Simulation summary

Q: What does r2SCAN give for Ca2CoGa4Ge2 (space group I4/mmm, no. 139)?
A: The density of states at the Fermi energy is 0.23 per eV per atom.

Task: estimate the r2SCAN result for ScMgZr2 (space group P4mm, no. 99).
Answer: density of states at the Fermi energy 1.11 per eV per atom

Task: estimate the r2SCAN result for HfCuGa (space group P6_3mc, no. 186).
Answer: density of states at the Fermi energy 0.19 per eV per atom

Q: What does r2SCAN give for NbV2Pd8 (space group C2/m)?
A: The density of states at the Fermi energy is 0.75 per eV per atom.

Q: What does r2SCAN give for SrAuZn2Si (space group Imm2, no. 44)?
A: The density of states at the Fermi energy is 0.32 per eV per atom.

Q: What does r2SCAN give for Hf4AuInN2 (space group P-6m2, no. 187)?
A: The density of states at the Fermi energy is 0.31 per eV per atom.

Task: estimate the r2SCAN result for CaMoB3 (space group P2_1/m, no. 11).
Answer: density of states at the Fermi energy 0.24 per eV per atom

Task: estimate the r²SCAN+rVV10 result for Y4SiBiSe2 (space group P2/m).
Answer: density of states at the Fermi energy 0.25 per eV per atom

Q: What does r2SCAN give for SrZn6 (space group Pnma, no. 62)?
A: The density of states at the Fermi energy is 0.27 per eV per atom.

Q: What does r2SCAN give for Mn3Pd3Au2 (space group Pmmm)?
A: The density of states at the Fermi energy is 0.21 per eV per atom.

Task: estimate the r2SCAN result for Zr6CN3 (space group R3, no. 146).
Answer: density of states at the Fermi energy 0.61 per eV per atom

Q: What does r2SCAN give for Sc4SnC2Bi (space group P-6m2, no. 187)?
A: The density of states at the Fermi energy is 0.44 per eV per atom.